Computed values

Formula; Space group; System; Method; Remark; Result
Zr2GeN; P63/mmc; interstitial O; DFT (r2SCAN); -; "binding energy of a single interstitial O atom 2.79 eV; ΔV on adding one O atom 6.4 Å3; change in total cell magnetisation on addition of one oxygen atom 0.00 μB"
Al₈NiSc₂; P4/mmm, no. 123; -; DFT (r2SCAN); -; "shear modulus of elasticity 78 GPa; Young's modulus (Y) 186 GPa"
Ge₄Ti₅; Pnma, no. 62; point defect Alᵢ; DFT (r2SCAN); with the framework broken; binding energy of a single interstitial Al atom -3.08 eV
CaO₆SrTi₂; Amm2, no. 38; -; hybrid DFT (HSE06); -; "computed smallest direct gap 4.27 eV; ρ 4.51 g/cm³"
Hg₄MgSe₅; I-4m2, no. 119; point defect Znᵢ; the study of a defect (r2SCAN+rVV10, against HSE06's band edges); -; "energy of formation of the defect with the Fermi energy at the gap centre, in the growth limit that favours it 0.13 eV; interstitial E_f at EF = Eg/2 (elemental chemical potential) -1.02 eV"
PtIn6Ge2O9; Fm-3m; -; r2SCAN+rVV10; -; bulk modulus 145 GPa
B₂O₆ScY; R-3, no. 148; -; r2SCAN (on a learned potential's structures, which DFT didn't relax again where its forces were small, with any size correction from that potential's own relaxations); -; Em (H_i, 3D) 1.019 eV
sulvanite-type Cu₃Se₄Ta; P-43m, no. 215; neutral point defect v(Cu); DFT (r2SCAN); -; vacancy-induced Δμ_tot 0.00 μB
Cl₄GdNa; P-1, no. 2; -; DFT (r2SCAN); the magnetic order is undecided; net spin moment 1.17 μB/atom
Y5GeTe4; I4/m; (001) surface; RPBE; -; RPBE adsorption energy of N -0.37 eV
ZnAlSbTe; R3m; -; HSE06+D3; -; cell volume per atom 27.9 Å3/atom
CaF₆Sn; R-3, no. 148; -; a search for hops corrected in HSE06 (with a learned potential, which alone relaxed some or all structures); -; HSE06 hybrid-functional 3D percolation barrier for fluorine vacancy hopping 0.708 eV